Crystal & Case & Theory & Remark & Smallest bond length between N of the adsorbate and Al of the surface [Å] & C–N bond length in the adsorbate [Å] \\
\hline
HN(CH$_{3}$)$_{2}$/C-covered γ-TiAl(110) (Al-terminated, 8.8 C/nm²) & periodic surface cell of 1.37 square nanometres & rev-vdW-DF2 & the surface itself rearranges; the layer rearranges into a lower form than its reference; the layer has a lower arrangement that the search missed; may include a further rebuilding of the surface; the layer is metastable & 1.98 & 1.49 \\